crystal; case; theory; remark; result
Ge_In point defect close to the interface of amorphous HfO2 on amorphous In3GaZn2O8; 6-coordinated site (all O) in amorphous In3GaZn2O8, 0.7 Å away from interface 2; hybrid DFT (HSE06); "one site in one model; this method missed its lab check"; one third of the trace of the 73Ge hyperfine tensor A, atom with the most spin, charge state 0 -924.9 MHz
regular Ge-Ge bond with added NH near the interface of GeO2 on Ge(001); 1.1 angstroms inside the germanium from interface 1; hybrid DFT (HSE06); "one site in one model; this method missed its lab check"; one third of the trace of the 73Ge hyperfine tensor A, atom with the most spin, charge state -1 -17.6 MHz
V_Si near the interface of HfO2-capped SiO2 on Si0.75Ge0.25(001) strained to Si; 7.3 Å into the Si0.75Ge0.25 from interface 4, the lower (001) face of Si0.75Ge0.25 against SiO2, site bonded to 1 Ge + 3 Si; hybrid DFT (HSE06); "one site in one model; the carrier is trapped on other atoms nearby; this method missed its lab check"; one third of the trace of the 73Ge hyperfine tensor A, atom with the most spin, charge state +1 -136.9 MHz